formula	functional	remark	shortest interatomic distance to W at the top of the lowest hopping barrier [Å]	adatom z coordinate at the saddle point of the easiest hop, with the clean surface's topmost atom at z = 0 [Å]	QTAIM (Bader) charge at the saddle point of the lowest-barrier hop [e]	abs(m$_{s}$) of the adatom from Hirshfeld partitioning, saddle point of the lowest-barrier hop [Bohr magnetons]
W self-adatom on W(110) with 25 at.% Ru in the outermost layer	r²SCAN+rVV10	the added element's arrangement is assumed	2.36	1.84	-0.11	0.00